Computed values

| formula | symmetry | theory | result |
|---|---|---|---|
| Ir3ZnGa2 | P4/mmm | r2SCAN | number of electrons in occupied 5d states per Ir atom 8.2; normalized first moment of the occupied Ir 5d projected density of states about EF -3.08 eV; number of electrons in occupied 3d states per Zn atom 10; normalized first moment of the occupied Zn 3d projected density of states about EF -7.29 eV; number of electrons in occupied 4s states per Ga atom 1.0; normalized first moment of the occupied Ga 4s projected density of states about EF -8.43 eV |
| Cu4 Pd1 Pt1 | F4̄3m | r2SCAN | number of electrons in occupied 4d states per Pd atom 9.4; normalized first moment of the occupied Pd 4d projected density of states about EF -2.66 eV; number of electrons in occupied 5d states per Pt atom 9.2; normalized first moment of the occupied Pt 5d projected density of states about EF -2.87 eV; number of electrons in occupied 3d states per Cu atom 9.8; normalized first moment of the occupied Cu 3d projected density of states about EF -2.91 eV |
| C6H12CuN2O8 | Fdd2 | r2SCAN+rVV10 | number of electrons in occupied 2p states per C atom 2.2; VBM-referenced center of mass of the occupied C 2p partial DOS -6.20 eV; number of electrons in occupied 2p states per O atom 4.7; VBM-referenced center of mass of the occupied O 2p partial DOS -4.01 eV |
| Rb3Ce2ZrS6 | C2/m | r2SCAN+rVV10 | number of electrons in occupied 3p states per S atom 4.8; normalized first moment of the occupied S 3p projected density of states about EF -3.96 eV |
| Bi2 Ni3 S2 | R3̄m | r2SCAN | number of electrons in occupied 3p states per S atom 4.6; normalized first moment of the occupied S 3p projected density of states about EF -4.95 eV |
| Mn12O5F19 | P1 | r2SCAN+U | number of electrons in occupied 3d states per Mn atom 5.0; normalized first moment of the occupied Mn 3d projected density of states about EF -3.50 eV; number of electrons in occupied 2p states per O atom 5.1; normalized first moment of the occupied O 2p projected density of states about EF -3.70 eV; number of electrons in occupied 2p states per F atom 5.7; normalized first moment of the occupied F 2p projected density of states about EF -5.64 eV |
| YScNiCu | Amm2 | r2SCAN | number of electrons in occupied 3d states per Cu atom 9.7; normalized first moment of the occupied Cu 3d projected density of states about EF -3.61 eV |
| O5 Sr2 Ti2 | Cc | r2SCAN+U | number of electrons in occupied 3d states per Ti atom 2.2; VBM-referenced center of mass of the occupied Ti 3d partial DOS -3.57 eV; number of electrons in occupied 2p states per O atom 5.1; VBM-referenced center of mass of the occupied O 2p partial DOS -4.83 eV |
| CsKMgH4 | Cmcm | r2SCAN | number of electrons in occupied 5p states per Cs atom 6.0; VBM-referenced center of mass of the occupied Cs 5p partial DOS -7.71 eV; number of electrons in occupied 3p states per K atom 6.0; VBM-referenced center of mass of the occupied K 3p partial DOS -13.28 eV; number of electrons in occupied 1s states per H atom 1.6; VBM-referenced center of mass of the occupied H 1s partial DOS -1.23 eV |
| Ag2 La4 N1 | I4/mmm | r2SCAN | number of electrons in occupied 2p states per N atom 3.9; normalized first moment of the occupied N 2p projected density of states about EF -3.00 eV |
| In2 La1 Mg3 | C2/m | r2SCAN | number of electrons in occupied 5p states per In atom 3.1; normalized first moment of the occupied In 5p projected density of states about EF -2.05 eV |
| Fe1 Sc1 Si2 Zr1 | C2/m | r2SCAN | number of electrons in occupied 3p states per Si atom 3.1; normalized first moment of the occupied Si 3p projected density of states about EF -3.30 eV |
| Th3AgC | Cmcm | r2SCAN | number of electrons in occupied 2p states per C atom 3.0; normalized first moment of the occupied C 2p projected density of states about EF -2.49 eV |
| Cu5 La5 Ni2 | C2/m | r2SCAN | number of electrons in occupied 5d states per La atom 2.4; normalized first moment of the occupied La 5d projected density of states about EF -2.02 eV; number of electrons in occupied 4f states per La atom 0.2; normalized first moment of the occupied La 4f projected density of states about EF -1.70 eV; number of electrons in occupied 3d states per Ni atom 8.9; normalized first moment of the occupied Ni 3d projected density of states about EF -1.70 eV |
| CsRbPtH2 | R3m | r2SCAN+rVV10 | number of electrons in occupied 5p states per Cs atom 6.0; VBM-referenced center of mass of the occupied Cs 5p partial DOS -7.97 eV; number of electrons in occupied 4p states per Rb atom 6.0; VBM-referenced center of mass of the occupied Rb 4p partial DOS -10.73 eV; number of electrons in occupied 5d states per Pt atom 9.5; VBM-referenced center of mass of the occupied Pt 5d partial DOS -0.25 eV |
| O1 Sb3 Sr5 | I4/mcm | r2SCAN+rVV10 | number of electrons in occupied 5s states per Sb atom 1.8; VBM-referenced center of mass of the occupied Sb 5s partial DOS -8.51 eV; number of electrons in occupied 5p states per Sb atom 4.8; VBM-referenced center of mass of the occupied Sb 5p partial DOS -1.63 eV; number of electrons in occupied 2p states per O atom 5.4; VBM-referenced center of mass of the occupied O 2p partial DOS -3.35 eV |
| C₁₀H₁₀CuN₄O₆ | P2₁/c | r2SCAN+rVV10 | number of electrons in occupied 3d states per Cu atom 9.2; VBM-referenced center of mass of the occupied Cu 3d partial DOS -2.14 eV; number of electrons in occupied 2p states per C atom 2.3; VBM-referenced center of mass of the occupied C 2p partial DOS -5.76 eV; number of electrons in occupied 2p states per O atom 4.8; VBM-referenced center of mass of the occupied O 2p partial DOS -4.08 eV |
| Al8 Mn4 Tm1 | I4/mmm | r2SCAN | number of electrons in occupied 5d states per Tm atom 2.4; normalized first moment of the occupied Tm 5d projected density of states about EF -2.54 eV; number of electrons in occupied 3d states per Mn atom 5.9; normalized first moment of the occupied Mn 3d projected density of states about EF -2.38 eV; number of electrons in occupied 3p states per Al atom 2.3; normalized first moment of the occupied Al 3p projected density of states about EF -3.68 eV |
| N2 P1 Sc4 | Cmcm | r2SCAN | number of electrons in occupied 3d states per Sc atom 1.7; normalized first moment of the occupied Sc 3d projected density of states about EF -2.78 eV; number of electrons in occupied 3p states per P atom 4.1; normalized first moment of the occupied P 3p projected density of states about EF -3.76 eV; number of electrons in occupied 2p states per N atom 4.2; normalized first moment of the occupied N 2p projected density of states about EF -4.07 eV |
| In1 Pt6 Sc5 | Immm | r2SCAN | number of electrons in occupied 5p states per In atom 2.4; normalized first moment of the occupied In 5p projected density of states about EF -3.68 eV |
| Ba2 N1 O3 Pa1 | Immm | r2SCAN | number of electrons in occupied 5p states per Ba atom 5.9; VBM-referenced center of mass of the occupied Ba 5p partial DOS -12.87 eV; number of electrons in occupied 6d states per Pa atom 1.8; VBM-referenced center of mass of the occupied Pa 6d partial DOS -3.81 eV; number of electrons in occupied 5f states per Pa atom 1.6; VBM-referenced center of mass of the occupied Pa 5f partial DOS -2.40 eV |
| Ca1 Co1 N1 P1 | P4/nmm | r2SCAN | number of electrons in occupied 3d states per Co atom 8.1; normalized first moment of the occupied Co 3d projected density of states about EF -2.31 eV; number of electrons in occupied 3p states per P atom 3.2; normalized first moment of the occupied P 3p projected density of states about EF -5.49 eV; number of electrons in occupied 2p states per N atom 4.5; normalized first moment of the occupied N 2p projected density of states about EF -3.77 eV |
| Rh5 Si3 | Pbam | r2SCAN | number of electrons in occupied 4d states per Rh atom 8.4; normalized first moment of the occupied Rh 4d projected density of states about EF -3.19 eV; number of electrons in occupied 3p states per Si atom 2.6; normalized first moment of the occupied Si 3p projected density of states about EF -4.85 eV |
| Co1 Gd3 Ni1 | C2/m | r2SCAN | number of electrons in occupied 5d states per Gd atom 2.2; normalized first moment of the occupied Gd 5d projected density of states about EF -1.73 eV; number of electrons in occupied 4f states per Gd atom 7.0; normalized first moment of the occupied Gd 4f projected density of states about EF -5.30 eV; number of electrons in occupied 3d states per Co atom 7.8; normalized first moment of the occupied Co 3d projected density of states about EF -2.08 eV |